Calculated properties

When Mn substituting for Au in Co2AuS4 in I41/amd (1 in 4) is calculated with hybrid DFT (HSE06) (remark: doubtful: it includes the strain energy of another functional's geometry), the substitution energy E_sub is -2.39 eV.
When Al-site Tl (TlAl) in 2H-copper aluminum oxide in P6_3/mmc (1 in every 18 substituted) is calculated with DFT-PBEsol, the substitution energy E_sub is 7.96 eV.
When Co-site Sb (SbCo) in cubic Laves phase TaCo2 (1 in every 16 substituted) is calculated with PET-OMat-S (machine-learned potential), the substitution energy E_sub is 0.71 eV.
We ran DFT-PBEsol on Ni-site Se (SeNi) in 2H-barium nickelate in P6_3/mmc (1 in every 6 substituted) and found that its substitution energy E_sub is 0.86 eV.
When Sr-site Y (YSr) in monoclinic SrAuSbSe3 in P2_1/m (1 in every 4 substituted) is calculated with MACE-MPA-0 (machine-learned potential), the substitution energy E_sub is 0.07 eV.
We ran r2SCAN+rVV10 on Si-site Re (ReSi) in zincblende Si0.5Ge0.5 (1 in every 27 substituted) and found that its substitution energy E_sub is 3.35 eV.
When Ti substituting for Nb (site 1 of 2) in Nb3Ni5Sb5 in C2 (1 in 6) is calculated with DFT (r2SCAN), the substitution energy E_sub is -0.38 eV.
When Sn-site Al (AlSn) in rhombohedral UAu2Sn in R-3m (1 in every 8 substituted) is calculated with DFT (r2SCAN) (remark: doubtful: it includes the strain energy of another functional's geometry), the substitution energy E_sub is -1.97 eV.
We ran hybrid DFT (HSE06) on O-site N (NO) (next to 1 Bi) in orthorhombic KBa2BiO5 in Immm (1 in every 20 substituted) and found that its substitution energy E_sub is 4.89 eV.
We ran DFT-PBEsol on Ag-site Ni (NiAg) (next to 7 Ag, 2 Au and 2 Ga) in trigonal Au3Ag7Ga in P3 (1 in every 21 substituted) and found that its substitution energy E_sub is 0.36 eV.
We ran rVV10 on Te-site Sb (SbTe) (next to 3 W) in orthorhombic ordered W0.5Mo0.5SeTe in Pmm2 (1 in every 8 substituted) and found that its substitution energy E_sub is 1.17 eV.
We ran DFT (r2SCAN) on Fe substituting for Al in YAlO3 in Pnma (1 in 8) (remark: doubtful: two programs disagree under PBEsol) and found that its substitution energy E_sub is 4.51 eV.
We ran r2SCAN+rVV10 on In-site Si (SiIn) in trigonal ordered In0.25Ga0.75As in P3m1 (1 in every 4 substituted) (remark: doubtful: it includes the strain energy of another functional's geometry) and found that its substitution energy E_sub is 1.12 eV.
When Hf-site Ti (TiHf) (6-fold site) in monoclinic Hf3Co4Ge4 in C2/m (1 in every 9 substituted) is calculated with hybrid DFT (HSE06), the substitution energy E_sub is 0.46 eV.
We ran PET-OMAD-S (machine-learned potential) on La substituting for Ba (14-fold site) in Ba4SrInAl5 in P-6m2 (1 in 12) and found that its substitution energy E_sub is -0.44 eV.
We ran hybrid DFT (HSE06) on Ga-site Sn (SnGa) in orthorhombic BaAu2GaGe in Cmme (1 in every 6 substituted) and found that its substitution energy E_sub is -0.02 eV.
We ran mBEEF on Se-site Cl (ClSe) (next to 3 Zr) in trigonal ZrPtSe2Te2 in P3m1 (1 in every 8 substituted) (remark: doubtful: it includes the strain energy of another functional's geometry) and found that its substitution energy E_sub is -0.56 eV.
When Si substituting for B (site 2 of 2) in LiZnBO3 in P-1 (1 in 8) is calculated with AM05 (remark: doubtful: it includes the strain energy of another functional's geometry), the substitution energy E_sub is 1.24 eV.
We ran DFT-PBEsol on S-site P (PS) in tetragonal AgCu2TiS4 in I-42m (1 in every 16 substituted) and found that its substitution energy E_sub is 1.05 eV.
We ran BEEF-vdW on Cu-site Cd (CdCu) in cubic copper nitride (1 in every 24 substituted) (remark: doubtful: it includes the strain energy of another functional's geometry) and found that its substitution energy E_sub is 0.65 eV.
We ran DFT (r2SCAN) on Au substituting for Pt in LaPt2PdSi2 in C2/m (1 in 8) and found that its substitution energy E_sub is 1.41 eV.
When Ba-site Pb (PbBa) in orthorhombic BaScCuTe3 in Cmcm (1 in every 6 substituted) is calculated with DFT (r2SCAN), the substitution energy E_sub is 3.66 eV.
We ran DFT-PBEsol on Al-site In (InAl) (site 2 of 4) in monoclinic ordered Ba0.25Ca0.75Al2 in Cm (1 in every 24 substituted) and found that its substitution energy E_sub is -0.03 eV.
We ran r2SCAN+SOC on Ca-site Na (NaCa) (6-fold site) in tetragonal Ca3Cu2 in P4/mbm (1 in every 18 substituted) (remark: doubtful: it includes the strain energy of another functional's geometry) and found that its substitution energy E_sub is 0.71 eV.